Simulation summary

formula	symmetry	functional	magnetic moment [μ_B/atom]
Rb4Bi4O11F	P4/mmm, tetragonal	r²SCAN+rVV10	0.0
OsB4	I4_1/acd, tetragonal	DFT-HSE06	0.0
Pb3WN4	I-43m, cubic	DFT-r2SCAN	0.0
KNbS2	P6_3/mmc, hexagonal	DFT-r2SCAN	0.0
Y3Ge2C12	P-3m1	rev-vdW-DF2	0.0
CsSbTe2Se2	P-1, triclinic	r²SCAN+rVV10	0.0
RbBaBi	P4/nmm, tetragonal	DFT-r2SCAN	0.0
Bi2Ti2O7	Ima2	r²SCAN+U	0.0
BaCd2Zn2Se4S	P-4m2, tetragonal	r²SCAN+rVV10	0.0
KHg2NbMo2Te2Se4	C2, monoclinic	r²SCAN+rVV10	0.0
CrTi2V2O8	P1, triclinic	r²SCAN+U	0.1
Cu2Ta2TeSe3	P3m1, trigonal	DFT-r2SCAN	0.0